Computed values

CuCa$_{2}$B (space group R3m, rhombohedral) by SevenNet-l3i5 (machine-learned potential) -> bulk modulus B 23 GPa
InGa3P2As2 (space group R3m), +3.38% shear strain between [0001] and [1-100] by PBEsol (remark: without LO-TO splitting) -> ω$_{max}$(Γ) 356 cm-1